DFT results

According to r²SCAN+rVV10, (1-ethyl-1,4-cyclohexadiene)(ethylbenzene)ruthenium adsorbed on a full inhibitor layer of acetylacetone (enol) (bound by Hacac → C5H7O2* + ½ H2; 2.5 per nm²) on Ru (0001), bare (slab cell with a surface area of 1.57 nm²) has a closest H···C contact, H of the molecule to C of an inhibitor of 2.45 Å, an elevation of the precursor's Ru above the highest non-hydrogen atom of the undisturbed layer of 0.8 Å and a net Bader charge on the adsorbed molecule of 0.00 e.

At the r²SCAN+rVV10 level, bis(ethylcyclopentadienyl)ruthenium adsorbed on a full inhibitor layer of benzenethiol (bound by PhSH → C6H5S* + ½ H2; 5.4 per nm²), less one molecule per cell, on bare Cu(111) (1.48 nm² cell) shows a closest H···C contact, H of the molecule to C of an inhibitor of 2.70 Å, an elevation of the precursor's Ru above the highest non-hydrogen atom of the undisturbed layer of 3.6 Å and a net Bader charge on the adsorbed molecule of 0.00 e.

According to r²SCAN+rVV10, bis(ethylbenzene)molybdenum adsorbed on a full inhibitor layer of acetic acid (bound by AcOH + OH* → C2H3O2* + H2O; 3.4 per nm²) on a-SiO$_2$ slab with 4.1 surface OH per nm² (slab cell with a surface area of 1.45 nm²) (remark: one patch of a glass that a learned potential made; the slab has a lower form) has a closest H···C contact, H of the molecule to C of an inhibitor of 2.63 Å, an elevation of the precursor's Mo above the highest non-hydrogen atom of the undisturbed layer of 0.3 Å and a net Bader charge on the adsorbed molecule of 0.04 e.

At the r²SCAN+rVV10 level, (cyclopentadienyl)tris(dimethylamido)hafnium adsorbed on a full inhibitor layer of ethanol (bound by EtOH → C2H5O* + ½ H2; 6.7 per nm²), less one molecule per cell, on bare W(110) (1.48 nm² cell) (remark: the reference layer relaxed to a lower form) shows a closest H···C contact, H of the molecule to C of an inhibitor of 2.70 Å, an elevation of the precursor's Hf above the highest non-hydrogen atom of the undisturbed layer of 3.4 Å and a net Bader charge on the adsorbed molecule of 0.01 e.

At the r²SCAN+rVV10 level, tricarbonyl(trimethylenemethane)ruthenium adsorbed on a full inhibitor layer of ethanol (bound by EtOH + OH* → C2H5O* + H2O; 5.6 per nm²) on Cu$_2$O(100) model of the Cu native oxide, with 5.6 bridging OH sites per nm² (slab cell with a surface area of 1.43 nm²) shows a closest H···C contact, H of the molecule to C of an inhibitor of 2.72 Å, an elevation of the precursor's Ru above the highest non-hydrogen atom of the undisturbed layer of 3.9 Å and a net Bader charge on the adsorbed molecule of -0.01 e.

At the r²SCAN+rVV10 level, tetrakis(dimethylamido)hafnium adsorbed on a full inhibitor layer of butanethiol (bound by BuSH → C4H9S* + ½ H2; 6.1 per nm²), less one molecule per cell, on Co (0001), bare (slab cell with a surface area of 1.47 nm²) shows a closest H···C contact, H of the molecule to C of an inhibitor of 2.69 Å, an elevation of the precursor's Hf above the highest non-hydrogen atom of the undisturbed layer of 3.0 Å and a net Bader charge on the adsorbed molecule of 0.00 e.